Computed values

formula & symmetry & case & functional & remark & result \\
\hline
monoclinic HfO2 & P21/c & C on O's site next to interstitial Cu, charge 0, spin 1/2, on the O site with 4 Hf at a mean 2.20 Å, about C1 symmetry, nucleus: O with 1 Cu at 1.98 Å and 3 Hf at 2.11 to 2.20 Å, 3.04 Å from the atom with the most spin & PBEsol on HSE06 geometries & - & isotropic part of the ¹⁷O hyperfine tensor -3.57 MHz; anisotropic ¹⁷O hyperfine coupling constant b (A∥ = a + 2b) -3.94 MHz; ¹⁷O nuclear quadrupole coupling e²Qq/h -2.15 MHz; net spin within the atom's Voronoi cell 0.022 electrons \\
Al₄Sb₃As & P4̄3m & point defect Li_Al, alloy with an ordered atomic arrangement & DD-RSH-CAM & - & FWHM at 300 K of the luminescence from electron capture by a centre of charge -1 0.24 eV \\
zircon-type hafnium(IV) silicate & - & Si_Hf-v_Hf pair, charge 0, spin 1, about C1 symmetry, nucleus: Si with 4 O at 1.60 to 1.70 Å, 4.42 Å from the atom with the most spin & DD-PBE0 on HSE06 geometries & - & net spin within the atom's Voronoi cell -0.005 electrons \\
diamond cubic Si & Fd-3m & In on Si's site next to interstitial C, net spin 1 μB at charge 0 and 0 μB at charge -1 & HSE06 & such barriers missed their lab check, and real ones can be far lower & classical e⁻ capture barrier (CCD curve crossing, q_initial = 0) 0.38 eV; electron capture barrier from Marcus theory (initial charge state 0) 0.36 eV; hole capture barrier from Marcus theory (initial charge state -1) 0.77 eV \\
reactant complex of the gas-phase ligand exchange TaH3Cp2 + AlH3 → TaH4Cp + AlH2Cp & - & spin singlet & ωB97M-V//ωB97X-D3(BJ) & not checked against measurements & 298 K enthalpy referenced to the isolated reactants -89.5 kJ mol⁻¹ \\
amorphous SiO₂ film with Mo(110) top and bottom electrodes and 1.8 × 10¹⁴ cm⁻² of extra oxygen & - & Mo atom (bonded to 1 F at 2.14 Å and 9 Mo at 2.64 to 3.15 Å; bonded to the added F; in the electrode's outer plane) at interstitial F (1.7 Å into the amorphous SiO2 from the electrode's outer plane) in a stack & r²SCAN ΔSCF & atoms' shifts narrowly missed their lab check; one small model of the interface; the stack has a lower, rebuilt form & change in the same atom's Mo 3d binding energy on introducing the defect 0.26 eV \\
diamond-cubic germanium & Fd3̄m & Bi_Ge-v_Ge pair, at the measured lattice, charge -2, spin 1/2, about Cs symmetry, nucleus: Ge with 4 Ge at 2.45 to 2.48 Å, 4.26 Å from the atom with the most spin, mean of 2 alike & DD-PBE0 on HSE06 geometries & probably depends on the cell's size; sensitive to the k-mesh; the isotropic part lacks core polarization & a_iso(⁷³Ge) -5.47 MHz; ⁷³Ge axial hyperfine parameter b (defined by A∥ = a + 2b) -1.78 MHz \\
bixbyite In₂O₃(111) with a bridging hydroxyl coverage of 3.4 OH/nm² & - & reaction O-Sn(tBu)(NMe2)2* + H2O → O-Sn(tBu)(NMe2)(OH)* + HNMe2 (co-reactant's ligand exchange; following O-H* + Sn(tBu)(NMe2)3 → O-Sn(tBu)(NMe2)2* + HNMe2; the grafted Sn is bonded to one O of the surface), 1.78 nm² surface cell & ωB97M-V//r²SCAN+rVV10 & r2SCAN+rVV10 missed its lab check on barriers; a higher saddle may lie on the way & energy barrier measured from the adsorbed state 1.25 eV; TS energy vs. separated reactants 0.51 eV; reverse barrier from the adsorbed products 0.69 eV \\
tantalum disilicide & P6₂22 & diffusion of interstitial B, along the fastest diffusion direction, in the (001) plane & r²SCAN+rVV10 + harmonic transition-state theory on rescaled r²SCAN geometries and vibrations & not checked against measurements; most of the impurity would be trapped at vacancies, so a measured diffusivity would be lower & log₁₀[D(100 °C)/(m² s⁻¹)] -33.5; log₁₀[D(400 °C)/(m² s⁻¹)] -21.1; log₁₀[D(800 °C)/(m² s⁻¹)] -15.3; activation energy for diffusion from the Arrhenius slope at 400 °C 2.06 eV; log₁₀[D₀/(m² s⁻¹)] at 400 °C -5.7 \\
hexagonal gallium mononitride & - & Mn_Ga-v_N pair, charge +1, spin 2, about Cs symmetry, nucleus: Mn with 3 N at 1.92 to 1.93 Å, part of the defect and with the most spin & HSE06 & not checked against measurements; the sign means little, as η is near 1 & manganese-55 quadrupolar coupling constant -68.7 MHz; asymmetry parameter of the electric-field-gradient (EFG) tensor 0.91 \\
Sc/1H-WSe₂ free-standing monolayer with a four-Se vacancy cluster made of two adjacent empty columns (one Sc atom) & - & initial adsorption site, periodic layer of 77 atoms per supercell & r²SCAN+rVV10 & - & ε_HOMO relative to E_vac on the atom's side -4.57 eV; lowest unoccupied eigenvalue aligned to the electrostatic vacuum potential on the atom's side -4.05 eV \\
the gas-phase insertion Ti(N(CH3)2)2Cl2 + SiCl2 → Ti(N(CH3)2)2(SiCl3)Cl & - & - & PW6B95-D3(BJ)//ωB97X-D3(BJ) & the same calculation in ωB97M-V missed its lab check on transition metals' reaction enthalpies & ΔrH(298 K) -90.4 kJ mol⁻¹ \\
amorphous In-Ga-Zn-O (In:Ga:Zn = 1:3:2) & - & Zn atom (neighbours O at 1.87, 1.89 and 1.90 Å; nearest metal Zn at 2.78 Å; 2.33 Å from the defect) at an O vacancy (charge +2; the missing O was bonded to 1 In, 1 Ga and 2 Zn; nearest metals Ga at 1.9 Å, Zn at 2.3 Å, Zn at 2.3 Å, In at 2.8 Å and Zn at 3.4 Å) & LAK on r²SCAN geometries & such values missed their lab check; a learned potential made the glass & QCC C_Q for Zn-67 53.9 MHz; EFG tensor asymmetry 0.27 \\
the gas-phase protolysis WH2Cp2 + PH3 → WH(PH2)Cp2 + H2 & - & - & PBE0-D3(BJ)//ωB97X-D3(BJ) & the same calculation in ωB97M-V missed its lab check on transition metals' reaction enthalpies & ΔrH(298 K) -3.8 kJ mol⁻¹ \\
Sn_In-F complex near the a-HfO₂/a-In₂O₃ interface & - & z = 3.0 Å into amorphous In₂O₃, with z = 0 at interface 1 & HSE06 & one site in one model; the glass itself may hold the carrier; involves a charge at which the stack's own anions bond to each other; this method missed its lab check & (+2/0) charge transition level above the a-In₂O₃ VBM 1.12 eV \\
tetragonal P42/nmc ZrO₂ with Zn and Mo substituting 6.25% and 6.25% of the cations, respectively & - & zero stress, one Zr₂₈Zn₂Mo₂O₆₄ special quasirandom structure (SQS) & PBEsol & not checked against measurements; the tetragonal cell is distorted, and is tetragonal only on average & calculated energy gap (counting any defect levels) 2.07 eV \\
reaction Al(CH3)2Cl* → Al(CH3)Cl* + CH3* on Al-terminated γ-TiAl(110) precovered with 7.3 Br per nm² & - & surface cell area 1.37 nm² & r²SCAN+rVV10//rev-vdW-DF2 & the same calculation in rev-vdW-DF2 missed its lab check on clean surfaces' barriers; the surface itself rearranges; the layer has a lower arrangement that the search missed; the barrier may be too high, as the path starts above the reactants' lowest state; may include a further rebuilding of the surface; the slab's lower magnetic state isn't used & activation barrier relative to the adsorbed reactant 0.77 eV \\
bare InAs(110) & - & C atom (in CH3O; bonded to 3 H and O) of the adsorbed product of the step MeOH → OMe* + H* (MeOH dissociates at a bond to H), coverage 0.64 per nm² & HSE06 ΔSCF on r²SCAN+rVV10 geometries & not checked against measurements; the product may have lower forms & C 1s BE shift referenced to C with 3 H and one O as bonded neighbours in methanol vapour -2.56 eV \\
zinc-blende gallium monophosphide & F4̄3m & N_P-S_P pair, charge +1, Cs symmetry, local vibrational mode: the 2nd highest of 3 & r²SCAN & - & KE(defect N)/KE(mode) 0.91; angle between ⟨110⟩ and the displacement of the defect N atom 0 deg \\
formation of CH₃CH(CH₃)CH₃* and RuCl₃* from Ru(CH₃CH(CH₂)CH₃)Cl₃* and H* on the Al/Ru-terminated (110) facet of RuAl & - & - & harmonic transition-state theory on rev-vdW-DF2 & this method missed its lab check on barriers & log10 of the forward reaction rate per site in s⁻¹ at unit coverages and 200 °C 2.9; log10 of the forward reaction rate per site in s⁻¹ at unit coverages and 300 °C 4.8; log10 of the forward reaction rate per site in s⁻¹ at unit coverages and 400 °C 6.1; log10 of the reverse rate constant in s⁻¹ at 300 °C, per site at unit coverages 8.6 \\
subsurface interstitial Cl under the Mo(100) surface & - & 1.3 Cl atoms/nm², most stable site 2.15 to 4.3 Å deep & rev-vdW-DF2 & metastable, as a structure with a displaced host atom lies over 1 eV lower & max. host atom displacement 0.89 Å; energy cost of distorting the host lattice 4.44 eV \\
(101) surface of α-cristobalite SiO₂ with 4.9 Q³ silanols/nm² & - & band of the Si-O stretch of OH bonded to Si (mixed with the bend of OH bonded to Si; the lower in wavenumber of 2 such; one mode per cell) at the reacting site before the step O-HfCl2(OH)* + H2O → O-HfCl(OH)2* + HCl (earlier: HfCl4 binds at O-H and loses Cl as HCl, then H2O replaces the grafted group's Cl with OH, releasing HCl), cell area 1.6 nm² & PBEsol & such values missed their lab check in r2SCAN+rVV10 & wave number (harmonic) 936 cm⁻¹ \\
amorphous ternary oxide containing indium and zinc in a mole ratio of 1 to 3 & - & O vacancy holding one H (charge 0; as H on metal; the missing O was bonded to 1 In and 3 Zn; nearest metals Zn at 1.6 Å, In at 2.1 Å, Zn at 2.1 Å, Zn at 2.1 Å and Zn at 3.1 Å) & HSE06 on r²SCAN geometries & not checked against measurements; a learned potential made the glass; it may ionize in a larger cell; this form is never the stable one in HSE06 & overall ESR hyperfine broadening from In, Ga and H nuclei (standard deviation σ) 96.3 mT; RMS field spread σB of the whole In, Ga and H EPR hyperfine pattern about its center of gravity (largest single-nucleus contribution excluded) 3.7 mT; spin delocalization (participation ratio, fraction of the ~150-atom cell) 0.080 \\
alpha-aluminum(III) oxide & R3̄c & N_O-Si_Al pair, charge -2, atom: N with 1 Si at 1.69 Å and 3 Al at 1.88 to 1.96 Å, part of the defect & r²SCAN & - & N Bader charge q (ground state) -2.32 e \\
first transition state in the aqueous oxidation of the Ge-H bond of Ge(SiH3)2(OH)-H (a cluster model of SiGe) by H2O2 & - & 3 further explicit waters, etchant at 1 mol/L, multistep oxidation; at this point: Ge-O forms and 3 H transfers & B3LYP-D4/C-PCM & - & Ge-H bond distance (bond to the leaving group) 1.544 Å; imaginary frequency (absolute value) 380 cm⁻¹; internuclear distance of the nascent Ge–O bond 2.458 Å; angle between the incoming and leaving groups at the reaction center 81 deg \\
gas-phase abstraction Rh(acac)(cod) + CH3 → Rh(cyclo[CH2CH2CHCHCH2CHCHCH])(acac) + CH4 & - & acac: acetylacetonate, cod: 1,5-cyclooctadiene & transition-state theory with Eckart tunneling on ωB97M-V//ωB97X-D3(BJ) & not checked against measurements & log10 per-collision reaction probability (HPL, 100 °C) -8.2; log10 per-collision reaction probability (HPL, 200 °C) -7.4; log10 per-collision reaction probability (HPL, 300 °C) -6.8; log10 per-collision reaction probability (HPL, 400 °C) -6.4 \\
monoclinic zirconium(IV) oxide & - & Al_Zr-Al_Zr pair, minimum-energy configuration at every charge state & r²SCAN & its two charges lie on unlike sites or axes; not checked against measurements & (0/-2) defect level above the top of the valence band 1.04 eV; dε(0/-2)/dP, referenced to the VBM 16 meV/GPa; pressure coefficient of the energy separation from the (0/-2) level up to the CBM -16 meV/GPa \\
amorphous ternary oxide containing gallium and zinc in a mole ratio of 5 to 1 & - & O atom (bonded to 3 Ga and 1 Zn; 3.19 Å from the defect) at interstitial H (charge -1; as a hydroxyl; nearest metals Zn at 2.5 Å, Ga at 2.5 Å, Zn at 2.6 Å, Ga at 2.8 Å and Ga at 3.0 Å) & r²SCAN & such values missed their lab check; a learned potential made the glass; metals trap two of the electrons & ¹⁷O QCC (C_Q) -2.69 MHz; EFG tensor asymmetry 0.67 \\
amorphous InGaZnO4 (cooled at 3 K/ps) & - & O atom (bonded to 1 In, 2 Ga and 1 Zn; 2.59 Å from the defect) at an O vacancy holding one H (charge -1; as H on metal; the missing O was bonded to 2 Ga and 2 Zn; nearest metals Ga at 1.6 Å, Zn at 1.7 Å, Zn at 2.0 Å, Ga at 2.5 Å and Zn at 3.4 Å) & r²SCAN & such values missed their lab check; a learned potential made the glass; it may ionize in a larger cell; metals trap two of the electrons, and in HSE06 such forms are almost never as stable as charge +1 & ¹⁷O QCC (C_Q) -4.10 MHz; EFG tensor asymmetry 0.53 \\
glassy SnO₂ & - & one Ne atom, at one cell's bottleneck, in a ring of 4 Sn and 4 O atoms, centred 0.65 Å from the nearest atom of the undisturbed glass, closest contact Ne to O 2.18 Å & rev-vdW-DF2 on r²SCAN+rVV10 geometries & not checked against measurements; a learned potential made the glass; bonds of the glass change & bottleneck energy of the easiest permeation path through the glass, relative to the permeant in vacuum 3.29 eV; activation energy for diffusion, from the most stable site to the top of the easiest path through the glass 2.41 eV \\
hafnium zirconate & Pc & La_Zr-Si_Hf pair, polar orthorhombic phase, Hf and Zr in alternate (001) planes, charge 0, spin 1/2, about C1 symmetry, nucleus: La with 8 O at 2.31 to 2.72 Å, part of the defect, 4.41 Å from the atom with the most spin & DD-PBE0 on HSE06 geometries & a lower, rearranged state exists & net spin within the atom's Voronoi cell 0.000 electrons \\
wurtzite AlN & P63mc & Tc on Al's site, charge +1, spin 1/2, about Cs symmetry & PBEsol on HSE06 geometries & - & net spin magnetization summed over all Al sites 0.07 electrons; net spin magnetization summed over all N sites 0.21 electrons; net spin magnetization summed over all Tc sites 0.72 electrons \\